Sc2MgAg6 [C2/m, monoclinic] was studied in r2SCAN, where its abs. cross section per particle volume (small sphere in water, 400–700 nm) equals 20 μm²/μm³ and its abs. cross section per particle volume (small sphere in water, 700–1350 nm) equals 7.6 μm²/μm³.

Sr2Mg6Al [C2/m, monoclinic] was studied in r2SCAN, where its abs. cross section per particle volume (small sphere in water, 400–700 nm) equals 18 μm²/μm³ and its abs. cross section per particle volume (small sphere in water, 700–1350 nm) equals 3.6 μm²/μm³.

Within r2SCAN, UCo2 [Fd-3m] is found to have an abs. cross section per particle volume (small sphere in water, 400–700 nm) of 7.9 μm²/μm³ and an abs. cross section per particle volume (small sphere in water, 700–1350 nm) of 2.3 μm²/μm³.

Within r2SCAN, SrAu2Zn [R-3m] is found to have an abs. cross section per particle volume (small sphere in water, 400–700 nm) of 28 μm²/μm³ and an abs. cross section per particle volume (small sphere in water, 700–1350 nm) of 4.6 μm²/μm³.

NiHg [Pm-3m, cubic] was studied in r2SCAN, where its abs. cross section per particle volume (small sphere in water, 400–700 nm) equals 15 μm²/μm³ and its abs. cross section per particle volume (small sphere in water, 700–1350 nm) equals 7.6 μm²/μm³.

Within r2SCAN, Y3Mg3PtSi2 [P-62m] is found to have an abs. cross section per particle volume (small sphere in water, 400–700 nm) of 15 μm²/μm³ and an abs. cross section per particle volume (small sphere in water, 700–1350 nm) of 5.4 μm²/μm³.

Within r2SCAN, Ba2Pd3PtSn4 [P-4m2, tetragonal] is found to have an abs. cross section per particle volume (small sphere in water, 400–700 nm) of 33 μm²/μm³ and an abs. cross section per particle volume (small sphere in water, 700–1350 nm) of 5.3 μm²/μm³.

Within r2SCAN, La3Co2(CN)2N [I4/mmm, tetragonal] is found to have an abs. cross section per particle volume (small sphere in water, 400–700 nm) of 14 μm²/μm³ and an abs. cross section per particle volume (small sphere in water, 700–1350 nm) of 7.7 μm²/μm³.

Within r2SCAN, TiRhZnAl [F-43m, cubic] is found to have an abs. cross section per particle volume (small sphere in water, 400–700 nm) of 13 μm²/μm³ and an abs. cross section per particle volume (small sphere in water, 700–1350 nm) of 1.8 μm²/μm³.

TaRhZn [P63/mmc] was studied in r2SCAN, where its abs. cross section per particle volume (small sphere in water, 400–700 nm) equals 11 μm²/μm³ and its abs. cross section per particle volume (small sphere in water, 700–1350 nm) equals 4.8 μm²/μm³.

CaLa2MgO [P4/mmm] was studied in r²SCAN+rVV10, where its abs. cross section per particle volume (small sphere in water, 400–700 nm) equals 32 μm²/μm³ and its abs. cross section per particle volume (small sphere in water, 700–1350 nm) equals 6.9 μm²/μm³.

LaRu2GeC [Cmcm, orthorhombic] was studied in r2SCAN, where its abs. cross section per particle volume (small sphere in water, 400–700 nm) equals 14 μm²/μm³ and its abs. cross section per particle volume (small sphere in water, 700–1350 nm) equals 6.3 μm²/μm³.

Within r2SCAN, Pd4PtSn10 [R-3m, rhombohedral] is found to have an abs. cross section per particle volume (small sphere in water, 400–700 nm) of 14 μm²/μm³ and an abs. cross section per particle volume (small sphere in water, 700–1350 nm) of 5.4 μm²/μm³.

V6NiSi [Pm-3] was studied in r2SCAN, where its abs. cross section per particle volume (small sphere in water, 400–700 nm) equals 11 μm²/μm³ and its abs. cross section per particle volume (small sphere in water, 700–1350 nm) equals 2.5 μm²/μm³.

MgIn2Bi2 [Cm] was studied in r²SCAN+rVV10, where its abs. cross section per particle volume (small sphere in water, 400–700 nm) equals 9.9 μm²/μm³ and its abs. cross section per particle volume (small sphere in water, 700–1350 nm) equals 3.1 μm²/μm³.

Sr2Cu6ZnAl [C2/m] was studied in r2SCAN, where its abs. cross section per particle volume (small sphere in water, 400–700 nm) equals 28 μm²/μm³ and its abs. cross section per particle volume (small sphere in water, 700–1350 nm) equals 3.8 μm²/μm³.

Within r2SCAN, MgZr3Ru2 [P4/mmm] is found to have an abs. cross section per particle volume (small sphere in water, 400–700 nm) of 14 μm²/μm³ and an abs. cross section per particle volume (small sphere in water, 700–1350 nm) of 3.2 μm²/μm³.

BaLaNi2P2 [P-3m1, trigonal] was studied in r2SCAN, where its abs. cross section per particle volume (small sphere in water, 400–700 nm) equals 22 μm²/μm³ and its abs. cross section per particle volume (small sphere in water, 700–1350 nm) equals 8.5 μm²/μm³.

Within r2SCAN, Y2NiRh2 [Immm, orthorhombic] is found to have an abs. cross section per particle volume (small sphere in water, 400–700 nm) of 14 μm²/μm³ and an abs. cross section per particle volume (small sphere in water, 700–1350 nm) of 4.6 μm²/μm³.

Within r²SCAN+rVV10, LiTl3Sb2Se6 [C2/m] is found to have an abs. cross section per particle volume (small sphere in water, 400–700 nm) of 10 μm²/μm³ and an abs. cross section per particle volume (small sphere in water, 700–1350 nm) of 5.9 μm²/μm³.

SmNi2B2 [C2/c, monoclinic] was studied in r2SCAN, where its abs. cross section per particle volume (small sphere in water, 400–700 nm) equals 19 μm²/μm³ and its abs. cross section per particle volume (small sphere in water, 700–1350 nm) equals 6.1 μm²/μm³.

Within r2SCAN, La2CuSi [Amm2, orthorhombic] is found to have an abs. cross section per particle volume (small sphere in water, 400–700 nm) of 18 μm²/μm³ and an abs. cross section per particle volume (small sphere in water, 700–1350 nm) of 6.0 μm²/μm³.

Zr5S4 [I4/m, tetragonal] was studied in r2SCAN, where its abs. cross section per particle volume (small sphere in water, 400–700 nm) equals 21 μm²/μm³ and its abs. cross section per particle volume (small sphere in water, 700–1350 nm) equals 6.7 μm²/μm³.

ScHfPt4In2 [P-6m2, hexagonal] was studied in r2SCAN, where its abs. cross section per particle volume (small sphere in water, 400–700 nm) equals 14 μm²/μm³ and its abs. cross section per particle volume (small sphere in water, 700–1350 nm) equals 7.7 μm²/μm³.